Computed values

Within r2SCAN+rVV10 on rev-vdW-DF2 geometries, an ordered monolayer of the phosphonic acid C10H6F17O3P (R-PO(OH)2 → RPO3* + H2, R = 1H,1H,2H,2H-perfluorodecyl) on bare W(110) (remark: not checked against measurements; a small difference, which magnifies errors) is found to have a grafting energy per additional molecule between grafting densities of 2.36 and 2.83 nm⁻² (negative = favourable) of -4.4 eV and a grafting energy per additional molecule between grafting densities of 2.83 and 3.54 nm⁻² (negative = favourable) of -4.7 eV.
An ordered monolayer of the thiol C2H6S (R-SH → RS* + ½ H2, R = ethyl) on bare Au(111) was studied in rev-vdW-DF2 (remark: not checked against measurements; without the metal adatoms that real thiolates bind; without the herringbone reconstruction; a small difference, which magnifies errors), where its grafting energy per additional molecule between grafting densities of 3.92 and 4.58 nm⁻² (negative = favourable) equals -0.8 eV and its grafting energy per additional molecule between grafting densities of 4.58 and 5.49 nm⁻² (negative = favourable) equals 0.2 eV.
Within rev-vdW-DF2//r2SCAN+rVV10, an inhibitor layer of dichlorodimethylsilane (bound by SiMe2Cl2 → SiC2H5Cl2* + ½ H2) on clean Ru(0001) surface (A = 1.57 nm² per cell) (remark: r2SCAN+rVV10 missed its lab check on layers' densities and losses; a molecule has in effect broken) is found to have an incremental reaction energy per molecule from 0.6 to 1.3 molecules per nm² of -1.32 eV and an incremental reaction energy per molecule from 1.3 to 1.9 molecules per nm² of -0.48 eV.
An ordered monolayer of the silanetriol C6H8O3Si (O-H* + R-Si(OH)3 → O-Si(OH)2R* + H2O, R = phenyl) on hydroxylated α-quartz SiO$_2$(0001) (9.7 geminal silanols/nm²) was studied in r2SCAN+rVV10 on rev-vdW-DF2 geometries (remark: not checked against measurements; the silanes aren't cross-linked; a small difference, which magnifies errors; at one density or more, includes a rearrangement of the surface), where its grafting energy per additional molecule between grafting densities of 3.25 and 4.87 nm⁻² (negative = favourable) equals -1.2 eV.
Within BEEF-vdW on rev-vdW-DF2 geometries, an ordered monolayer of the thiol C11H24OS (R-SH → RS* + H*, R = 11-hydroxyundecyl, H* on a surface anion) on clean ($\bar{1}$11) surface of monoclinic HfO$_2$ (remark: not checked against measurements; a small difference, which magnifies errors; at one density or more, protons moved, so the layer isn't quite the equation's product) is found to have a grafting energy per additional molecule between grafting densities of 2.29 and 4.58 nm⁻² (negative = favourable) of -0.8 eV.
Within rev-vdW-DF2//r2SCAN+rVV10, an inhibitor layer of trimethoxy(propyl)silane (bound by Si(nPr)(OMe)3 + H* → SiC5H13O2* + CH4O) on TiN(111) capped by 1 ML O in the next-layer N positions, with one in three O bearing H (A = 1.62 nm² per cell) (remark: r2SCAN+rVV10 missed its lab check on layers' densities and losses) is found to have an incremental reaction energy per molecule from 0 to 0.6 molecules per nm² of -0.71 eV, an incremental reaction energy per molecule from 0.6 to 1.2 molecules per nm² of -0.89 eV, an incremental reaction energy per molecule from 1.2 to 1.8 molecules per nm² of -0.63 eV and an incremental reaction energy per molecule from 1.8 to 2.5 molecules per nm² of 0.08 eV.
Within BEEF-vdW on rev-vdW-DF2 geometries, an ordered monolayer of the thiol C4H10S (R-SH → RS* + ½ H2, R = butyl) on bare Cu(100) (remark: not checked against measurements; without the metal adatoms that real thiolates bind; a small difference, which magnifies errors) is found to have a grafting energy per additional molecule between grafting densities of 3.94 and 4.51 nm⁻² (negative = favourable) of -1.3 eV and a grafting energy per additional molecule between grafting densities of 4.51 and 5.26 nm⁻² (negative = favourable) of -0.5 eV.
Within optB88-vdW on rev-vdW-DF2 geometries, an ordered monolayer of the sulfonic acid C18H38O3S (R-SO3H → RSO3* + H*, R = octadecyl, H* on a surface anion) on bare α-Al$_2$O$_3$(0001) slab (remark: not checked against measurements; a small difference, which magnifies errors) is found to have a grafting energy per additional molecule between grafting densities of 2.56 and 3.41 nm⁻² (negative = favourable) of -5.5 eV and a grafting energy per additional molecule between grafting densities of 3.41 and 5.11 nm⁻² (negative = favourable) of -3.3 eV.
Within r2SCAN+rVV10 on rev-vdW-DF2 geometries, an ordered monolayer of the thiol C11H24S (R-SH → RS* + ½ H2, R = undecyl) on bare Co(0001) surface (remark: not checked against measurements; a small difference, which magnifies errors) is found to have a grafting energy per additional molecule between grafting densities of 3.81 and 4.76 nm⁻² (negative = favourable) of -2.6 eV and a grafting energy per additional molecule between grafting densities of 4.76 and 5.44 nm⁻² (negative = favourable) of -3.0 eV.
An inhibitor layer of acetic acid (bound by AcOH + H* → C2H3O2* + H2) on H-terminated Si(100)-(2×1), one H per surface dimer atom (A = 1.18 nm² per cell) was studied in r2SCAN+rVV10 (remark: this method missed its lab check on layers' densities and losses; this layer may not form), where its incremental reaction energy per molecule from 5.1 to 5.9 molecules per nm² equals -0.69 eV and its incremental reaction energy per molecule from 5.9 to 6.8 molecules per nm² equals -0.77 eV.
An ordered monolayer of the sulfonic acid C12H26O3S (R-SO3H → RSO3* + ½ H2, R = dodecyl) on bare Mo(110) was studied in optB88-vdW on rev-vdW-DF2 geometries (remark: not checked against measurements; a small difference, which magnifies errors), where its grafting energy per additional molecule between grafting densities of 3.58 and 4.09 nm⁻² (negative = favourable) equals -4.3 eV and its grafting energy per additional molecule between grafting densities of 4.09 and 4.77 nm⁻² (negative = favourable) equals -4.3 eV.
Within ωB97M-V//r2SCAN+rVV10, an inhibitor layer of (dimethylamino)trimethylsilane (bound by SiMe3(NMe2) + H* → SiC3H9* + C2H7N) on H-terminated Ge(100)-(2×1), one H per surface dimer atom (A = 1.28 nm² per cell) (remark: r2SCAN+rVV10 missed its lab check on layers' densities and losses; this layer may not form) is found to have an incremental reaction energy per molecule from 0 to 0.8 molecules per nm² of -0.12 eV, an incremental reaction energy per molecule from 0.8 to 1.6 molecules per nm² of -0.14 eV and an incremental reaction energy per molecule from 1.6 to 2.3 molecules per nm² of 0.11 eV.
An ordered monolayer of the carboxylic acid C13H26O2 (R-COOH → RCOO* + ½ H2, R = dodecyl) on bare Ag(111) surface was studied in rev-vdW-DF2 (remark: not checked against measurements; a small difference, which magnifies errors), where its grafting energy per additional molecule between grafting densities of 3.97 and 4.63 nm⁻² (negative = favourable) equals -0.9 eV and its grafting energy per additional molecule between grafting densities of 4.63 and 5.56 nm⁻² (negative = favourable) equals -1.6 eV.
An inhibitor layer of butanoic acid (bound by nPrCOOH + NH2* → C4H7O2* + NH3) on amorphous Si$_3$N$_4$ surface with 4.3 NH$_2$ nm⁻² and 4.3 NH nm⁻² (A = 1.16 nm² per cell) was studied in HSE06-D3(BJ)//r2SCAN+rVV10 (remark: r2SCAN+rVV10 missed its lab check on layers' densities and losses; one patch of a glass that a learned potential made; the slab has a lower form), where its incremental reaction energy per molecule from 0 to 0.9 molecules per nm² equals -0.88 eV, its incremental reaction energy per molecule from 0.9 to 1.7 molecules per nm² equals -0.67 eV, its incremental reaction energy per molecule from 1.7 to 2.6 molecules per nm² equals -0.67 eV, its incremental reaction energy per molecule from 2.6 to 3.4 molecules per nm² equals -0.47 eV and its incremental reaction energy per molecule from 3.4 to 4.3 molecules per nm² equals -0.46 eV.
Within rev-vdW-DF2//r2SCAN+rVV10, an inhibitor layer of butanethiol (bound by BuSH + OH* → C4H9S* + H2O) on Cu2O(100) with 5.6 bridging OH per nm² (a model of copper's native oxide) (1.43 nm² cell) (remark: r2SCAN+rVV10 missed its lab check on layers' densities and losses) is found to have an incremental reaction energy per molecule from 4.2 to 4.9 molecules per nm² of -1.23 eV and an incremental reaction energy per molecule from 4.9 to 5.6 molecules per nm² of -1.30 eV.
An ordered monolayer of the sulfonic acid C8H18O3S (R-SO3H → RSO3* + H*, R = octyl, H* on a surface anion) on bare monoclinic ZrO2(-111) was studied in r2SCAN+rVV10 on rev-vdW-DF2 geometries (remark: not checked against measurements; a small difference, which magnifies errors), where its grafting energy per additional molecule between grafting densities of 2.25 and 4.51 nm⁻² (negative = favourable) equals -2.3 eV.
Within rev-vdW-DF2//r2SCAN+rVV10, an inhibitor layer of (dimethylamino)trimethylsilane (bound by SiMe3(NMe2) + H* → SiC3H9* + C2H7N) on amorphous Si2N2O with 1.7 NH2, 3.4 OH and 3.4 NH per nm² (1.18 nm² cell) (remark: r2SCAN+rVV10 missed its lab check on layers' densities and losses; one patch of a glass that a learned potential made; the slab has a lower form) is found to have an incremental reaction energy per molecule from 0 to 0.8 molecules per nm² of -0.91 eV, an incremental reaction energy per molecule from 0.8 to 1.7 molecules per nm² of -0.75 eV, an incremental reaction energy per molecule from 1.7 to 2.5 molecules per nm² of -0.32 eV and an incremental reaction energy per molecule from 2.5 to 3.4 molecules per nm² of 0.33 eV.
An ordered monolayer of the thiol C12H10S (R-SH → RS* + H*, R = biphenyl-4-yl, H* on a surface anion) on clean anatase TiO$_2$(101) surface was studied in BEEF-vdW on rev-vdW-DF2 geometries (remark: not checked against measurements; a small difference, which magnifies errors; at one density or more, protons moved, so the layer isn't quite the equation's product), where its grafting energy per additional molecule between grafting densities of 2.58 and 3.45 nm⁻² (negative = favourable) equals -0.9 eV and its grafting energy per additional molecule between grafting densities of 3.45 and 5.17 nm⁻² (negative = favourable) equals 1.4 eV.